{"formula": "AlZrSr2O6", "sg": "Fm-3m, no. 225", "xc": "TASK", "mean density of states in a window of roughly ±0.4 eV centred on E_F [states/eV per atom]": 0.481}
{"formula": "Al6Cu3Ni2Pt", "sg": "Fmm2, no. 42", "xc": "r²SCAN", "mean density of states in a window of roughly ±0.4 eV centred on E_F [states/eV per atom]": 0.230}
{"formula": "Mg6IrZn", "sg": "I4/mmm", "xc": "r2SCAN+rVV10+SOC", "mean density of states in a window of roughly ±0.4 eV centred on E_F [states/eV per atom]": 0.296}
{"formula": "1T-NbTe2", "case": "Bi(Nb), doped with 25% bismuth", "xc": "rev-vdW-DF2", "mean density of states in a window of roughly ±0.4 eV centred on E_F [states/eV per atom]": 0.632}
{"formula": "MoNaO2", "sg": "P-1, no. 2", "xc": "r²SCAN", "remark": "doubtful: the cell isn't fully relaxed", "mean density of states in a window of roughly ±0.4 eV centred on E_F [states/eV per atom]": 0.009}
{"formula": "MoWGeSi3", "sg": "P4/mmm, no. 123", "case": "neutral V(Si) (next to 1 Ge, 4 Mo, 4 Si and 1 W), 48-atom supercell", "xc": "r²SCAN", "mean density of states in a window of roughly ±0.4 eV centred on E_F [states/eV per atom]": 0.247}
{"formula": "A15 AlMo3", "case": "Co(Mo), doped with 4.17% cobalt", "xc": "r2SCAN+rVV10", "mean density of states in a window of roughly ±0.4 eV centred on E_F [states/eV per atom]": 0.514}
{"formula": "Al6Cu7", "sg": "R-3m, no. 166", "case": "Pd(Cu) (12-fold site), 1/28 substitution", "xc": "HSE", "remark": "doubtful", "mean density of states in a window of roughly ±0.4 eV centred on E_F [states/eV per atom]": 0.251}